Computed values

Calculations on CuMnIn₄S₈ [R3m] with r2SCAN yield a Cu RMS displacement per axis at 0 K of 0.053 Å, a Mn RMS displacement per axis at 0 K of 0.048 Å, an In RMS displacement per axis at 0 K of 0.041 Å and a S RMS displacement per axis at 0 K of 0.052 Å.